Hf2S3Te (C2/m), freestanding sheet, 1-layer-thick film by HSE06+D3 → mean nearest-neighbour distance 2.584 Å, thickness t measured between outermost atomic centres 3.283 Å, lattice constant a 3.708 Å, lattice constant b 6.388 Å
MoVNb2(110) surface (F-43m), 6.7 Å thick film by r2SCAN → mean nearest-neighbour distance 2.691 Å, vertical distance between the film's topmost and bottommost nuclei 4.601 Å, shortest interatomic distance 2.642 Å
In5Nb2, (100)-cut slab, ~10 Å thick, outermost In replaced by Ga by PBEsol → mean nearest-neighbour distance 2.820 Å, thickness t measured between outermost atomic centres 8.626 Å, shortest interatomic distance between a substituted site and the remainder of the film 2.671 Å
TiHg (P4/mmm), (110) surface, 12.7 Å film by r2SCAN → mean nearest-neighbour distance 2.920 Å, vertical distance between the film's topmost and bottommost nuclei 10.82 Å, shortest interatomic distance 2.874 Å
Ga2CrS4 (P-3m1), freestanding sheet, 1-layer-thick film by rVV10 → mean nearest-neighbour distance 2.332 Å, thickness t measured between outermost atomic centres 9.067 Å, lattice constant a 3.670 Å
PbSn5Te6 (C2/m), (010) surface, 6.7 Å film by r2SCAN → mean nearest-neighbour distance 3.109 Å, vertical distance between the film's topmost and bottommost nuclei 4.384 Å, shortest interatomic distance 3.096 Å
In2CuNiPd(11-20) surface (P3m1), 4.3 Å thick film by r2SCAN → mean nearest-neighbour distance 2.534 Å, vertical distance between the film's topmost and bottommost nuclei 2.859 Å, shortest interatomic distance 2.486 Å
SnAuAs, (11-20)-cut slab, ~8 Å thick, indexed on the ordered crystal's axes, outermost Au replaced by Li by PBEsol → mean nearest-neighbour distance 2.631 Å, thickness t measured between outermost atomic centres 5.735 Å, shortest interatomic distance between a substituted site and the remainder of the film 2.563 Å